DFT results

Crystal  Space group  Case  Functional  Theoretical band gap [eV]  experiment
Rb2MgI4  I4/mmm  -  GW (G0W0@HSE06)  5.0  -
Mg5Rh6Bi  Cmmm  (010) surface, 13.2 Å film  HSE06  0.0  -
BaGeP2  I-42d  (110) surface, 5.1 Å film  r2SCAN+SOC  1.4  -
tetragonal Ti2WRu  No. 123  (110) slab, 6.5 Å thick layer  HSE06  0.0  -
rhombohedral Hf2InC  No. 160  (11-20) slab, 6.6 Å thick layer  HSE12s  0.0  bulk Hf2InC (211 MAX phase, P63/mmc): band gap 0 eV (a metal, no gap)
monoclinic ordered Cd0.5Mg0.5S0.25Se0.75  No. 8  -  WC  1.3  -
monoclinic SrGe2I5Br  No. 8  -  LDA  2.2  -
monoclinic Ba2SrIn2P4  No. 12  -  r2SCAN  0.7  -
orthorhombic Zr2Zn3  No. 43  (100) slab, 6.9 Å thick layer  HSE12s  0.0  -
TiRh3  -  (111) thin film, approximately 13 Å thick, with Ir on the outermost Rh sites  r2SCAN-L  0.0  -
KZrTe2  -  (11-20) thin film, with a thickness of about 8 Å, orientation given in the ordered crystal's own axes  HSE06  0.0  -
CoPd3  R-3m  (11-20) surface, 4.0 Å film  GAM  0.0  -